When an Al0.5In0.5P/Ga0.625In0.375P heterostructure on Ga0.625In0.375P(001) is calculated with HSE06+SOC, the electron barrier from the first layer into the second is 0.085 eV, the hole barrier from the first layer into the second is -0.244 eV, the calculated first layer's gap is 2.217 eV and the calculated second layer's gap is 2.057 eV.
We ran r2SCAN+rVV10 with HSE06 band edges on a film of CuPd (110) on gallium phosphate (01−12) and found that its electron barrier is 2.82 eV.
When amorphous SiO2/largely crystalline HfO2 with a mixed oxide layer of 75% Nb and 25% Ba is calculated with r2SCAN with HSE06's opening (remark: a learned potential made the glass), the calculated slab gap is 4.189 eV.
We ran r2SCAN+rVV10 with HSE06 band edges on a film of tantalum disilicide (10-10) on Ag2GeS3 (100) (remark: this method failed a lab check: a barrier's change between two metals on one substrate) and found that its electron barrier is 0.71 eV and its hole barrier is 0.91 eV.
We ran r2SCAN on the vanadium diboride/gallium arsenide (100) interface and found that its interface energy is 1.98 J/m².
When barium fluoride (111)/BaAgSb (0001) is calculated with r2SCAN+rVV10 with HSE06 band edges, the valence offset (film less substrate) is -8.06 eV and the conduction offset (film less substrate) is 0.42 eV.
When the holmium/aluminum phosphide (001) interface is calculated with r2SCAN, the interface energy is -2.40 J/m².
We ran r2SCAN+rVV10 on Fddd InOF(011) on I4/mmm Na2HgO2(001) and found that its work of separation is 0.64 J/m², its shortest distance across is 2.18 Å and its interface dipole is 2.02 eV.
When titanium nickel tin (110)/barium bismuthate (10-1) is calculated with r2SCAN+rVV10, the work of separation is 3.54 J/m², the shortest distance across is 1.73 Å and the interface dipole is -0.19 eV.
We ran HSE06+SOC on ZnS0.0625Se0.0625Te0.875/Zn0.375Cd0.625S0.375Te0.625 on Hg0.1875Cd0.8125Se(110) and found that its electron barrier from the first layer into the second is -0.586 eV, its hole barrier from the first layer into the second is 0.249 eV, its calculated first layer's gap is 1.695 eV and its calculated second layer's gap is 1.358 eV.
We ran r2SCAN+rVV10 on BaNbO3 (100)/Ba2NF (10-14) and found that its shortest distance across is 1.91 Å and its interface dipole is 1.41 eV.
When a crystalline Al3Ag gate on amorphous zirconia is calculated with r2SCAN (remark: a learned potential made the glass), the work function of the parted electrode is 4.136 eV and the unrelaxed work of separation is 2.113 J/m².
When the zirconium monosilicide/AlGaAs2 (001) interface is calculated with r2SCAN, the interface energy is 0.61 J/m².
We ran r2SCAN with HSE06 band edges on the MgEr/H-terminated diamond (100) interface (remark: this method failed its lab check; 4f levels left out) and found that its electron barrier is 4.59 eV and its hole barrier is 0.71 eV.
We ran r2SCAN+rVV10 with HSE06 band edges on P-3m1 AgScSe2(10-12) on Pnma Sr2Ge(010) and found that its valence offset (film less substrate) is -0.78 eV and its conduction offset (film less substrate) is -0.21 eV.
We ran r2SCAN on largely disordered MoY on amorphous ZrO2 with 2 O/nm² between them (remark: a learned potential made the glass) and found that its work function of the parted electrode is 3.122 eV and its unrelaxed work of separation is 4.256 J/m².